Simulation summary

With DFT (r2SCAN), we obtain for an O atom (bonded to 2 Ga and 1 Zn; 3.31 Å from the defect) at two interstitial H from a split H2 (charge 0; as one H on metal and a hydroxyl; the metals nearest to either H are Zn at 1.7 Å, Zn at 1.7 Å, Zn at 2.3 Å, Ga at 2.4 Å and Ga at 2.6 Å) in amorphous InGaZnO4 with a low mass density of 5.53 g cm⁻³ (remark: not checked against measurements; a learned potential made the glass; with the core hole its sign may differ) an initial-state O 1s core-level binding energy shift relative to the O average in the defect-free film of -0.34 eV and an initial-state O 1s core-level binding energy shift relative to the same atom in the defect-free structure of -0.08 eV. Calculations on an O atom (bonded to 2 In and 2 Zn; 3.66 Å from the defect) at two interstitial H from a split H2 (charge 0; as one H on metal and a hydroxyl; the metals nearest to either H are In at 1.7 Å, Zn at 2.5 Å, Ga at 2.6 Å, In at 2.6 Å and Ga at 3.0 Å) in amorphous phase of In-Ga-Zn-O with 2:1:1 cation stoichiometry with DFT (r2SCAN) (remark: not checked against measurements; a learned potential made the glass; the structure isn't a minimum in HSE06; with the core hole its sign may differ) yield an initial-state O 1s core-level binding energy shift relative to the O average in the defect-free film of -0.08 eV and an initial-state O 1s core-level binding energy shift relative to the same atom in the defect-free structure of 0.36 eV.